Calculated properties

| Compound | Space group | Case | Method | Remark | Ionization potential [eV] |
|---|---|---|---|---|---|
| (100)-oriented orthorhombic ruthenium sesquisilicide surface | - | top layer Si, then 2 Ru, from the bulk band edges | r²SCAN | - | 5.00 |
| NiFeO(PO4) | Pnma, #62 | (100) slab, top layer O, then FeO2P, from the bulk band edges | r²SCAN+U | - | 8.44 |
| (101)-oriented CoC8O4F4·4H2O surface | P-1, #2 | top layer H (out of OH), then O (out of OH) and H, from the bulk band edges | HSE | - | 6.50 |
| (101)-oriented SrAgTeF surface | P4/nmm, #129 | top layer Te, then AgF, from the bulk band edges | r²SCAN | - | 5.18 |
| (001)-oriented perovskite SmTiO3 surface | - | top layer 2 O, then O, from the bulk band edges | r²SCAN+U | 4f levels left out | 3.32 |
| (11-23)-oriented huntite-type YSc3(BO3)4 surface | - | top layer O, then a half-occupied layer of B, Y, O (out of 3 O), O, O, a half-occupied layer of Sc, B, O, 2 O, a half-occupied layer of O and Sc, from the bulk band edges | HSE | - | 8.00 |
| (101)-oriented tetragonal potassium hydrogen fluoride surface | - | top layer a half-occupied layer of K, then F, from the bulk band edges | r²SCAN | - | 7.64 |
| CuCr2O6 (copper chromium oxide) | P-1, #2 | (01-1) slab, top layer O, then Cr, from the bulk band edges | r²SCAN | - | 6.54 |
| cubic SrHfO3 | Pm-3m | (110) surface, ending in half a plane of O over SrHfO, from the bulk band edges | HSE | - | 6.97 |
| SBT (SrBi2Ta2O9) | Aea2, #41 | (100) slab, top layer a half-occupied layer of O, then SrBi2Ta2O3, from the bulk band edges | HSE | - | 7.82 |
| (010)-oriented RuSbAs surface | Pmn21, #31 | top layer As, then Ru, from the bulk band edges | HSE | - | 5.59 |
| (33-1)-oriented Zn3TeSe2 surface | Cc, #9 | top layer Zn, then Zn2TeSe2, from the bulk band edges | r²SCAN+rVV10 | - | 5.66 |
| rubidium chromate (Rb2CrO4) | Pnma, #62 | (001) slab, top layer Rb, then 2 O, from the bulk band edges | r²SCAN | - | 5.63 |
| MoTe2O7 | P21/c | (001) surface, ending in O over MoO2, from the bulk band edges | HSE | - | 8.54 |
| Sr2MoO4 | Pbca | (010) surface, ending in O over Sr, from the bulk band edges | HSE | - | 2.16 |
| (102)-oriented NdMnPO surface | P4/nmm, #129 | top layer MnO, then P, from the bulk band edges | r²SCAN | 4f levels left out | 3.83 |
| Cu4Ga3AlSe8 (copper gallium aluminum selenide) | P1, #1 | (001) slab, top layer Cu, then Se, Cu, Se and Al, from the bulk band edges | r²SCAN | - | 5.08 |
| Ca3Al2N4 | C2/c | (101) surface, ending in Al over N, from the bulk band edges | r²SCAN | - | 3.16 |
| MgSn2F6 (magnesium tin fluoride) | P21/c, #14 | (010) slab, top layer F, then F and SnF, from the bulk band edges | r²SCAN | - | 7.12 |
| (10-10)-oriented β2-Na2ThF6 surface | - | top layer F, then Na, from the bulk band edges | HSE | - | 9.39 |
| (101)-oriented Ba2Mn2OSe2F2 surface | I4/mmm, #139 | top layer a half-occupied layer of Se, then F, from the bulk band edges | HSE | - | 4.70 |
| Ca9Sn3O2 (calcium tin oxide) | P-3m1, #164 | (10-10) slab, top layer a half-occupied layer of Ca, then CaSnO, 2 Ca and CaSn, from the bulk band edges | HSE | - | 2.39 |
| lutetium tantalate (LuTaO4) | I41/a, #88 | (112) slab, top layer O, then 2 O, O and Lu2Ta2, from the bulk band edges | HSE | - | 8.02 |
| (111)-oriented sulvanite-type copper vanadium selenide surface | - | top layer V, then 3 Se, from the bulk band edges | HSE | - | 4.47 |